We ran DFT-PBE on Pd<sub>2</sub>BaSi<sub>2</sub> (space group I4/mmm) and found that its formation energy from the elements is -0.7 eV per atom. When KOH·4H<sub>2</sub>O (space group Cm) is calculated with optB86b-vdW, the formation energy from the elements is -1.1 eV per atom. We ran r2SCAN+D4 on C<sub>2</sub>H<sub>3</sub>N<sub>2</sub>Cl<sub>2</sub> (space group P-1) and found that its formation energy from the elements is 0.0 eV per atom. We ran DFT-PBE on SrAlSiN3 (space group Cc) and found that its formation energy from the elements is -1.2 eV per atom. When B2O3 (α (hexagonal), P3121) is measured, the formation enthalpy is -1272.8 kJ/mol, or -2.6383 eV/atom (single crystal). When alpha-B<sub>2</sub>O<sub>3</sub> (space group P3<sub>1</sub>21) (no spin) is calculated with r2SCAN+rVV10, the formation energy from the elements is -2.6 eV per atom. When Cd<sub>2</sub>MgCa<sub>6</sub> (space group Immm) is calculated with DFT (r2SCAN), the formation energy from the elements is -0.2 eV per atom. When UMgF<sub>6</sub> (space group R-3) is calculated with r2SCAN+rVV10, the formation energy from the elements is -3.9 eV per atom. We ran DFT-PBE on EuLaLiTe<sub>3</sub> (space group Cmcm) and found that its formation energy from the elements is -1.5 eV per atom. When NbScBa<sub>2</sub>O<sub>6</sub> (space group R-3m) is calculated with DFT (r2SCAN), the formation energy from the elements is -3.4 eV per atom. When Si<sub>2</sub>H<sub>2</sub>O (space group Cm) is calculated with DFT-PBE, the formation energy from the elements is -0.6 eV per atom. We ran DFT-PBE on WFe<sub>2</sub>O<sub>6</sub> (space group P4<sub>2</sub>/mnm) and found that its formation energy from the elements is -1.6 eV per atom. We ran DFT (r2SCAN) on Ti<sub>4</sub>N (space group C2/m) and found that its formation energy from the elements is -0.9 eV per atom. We ran r2SCAN+rVV10 on Li<sub>2</sub>NaAs (space group P6<sub>3</sub>mc) and found that its formation energy from the elements is -0.7 eV per atom. We ran DFT-PBE on NaErO2 (space group C2/c) and found that its formation energy from the elements is -2.8 eV per atom. We ran DFT (r2SCAN) on LiSiBO4 (space group R3) and found that its formation energy from the elements is -2.7 eV per atom. When UScO<sub>4</sub> (space group C2/c) is calculated with DFT (r2SCAN), the formation energy from the elements is -3.6 eV per atom.